{"compound": "Cu₂Ti₃O₈", "space_group": "C2/m", "method": "DFT (PBEsol)", "net magnetization [Bohr magnetons per atom]": 0.15}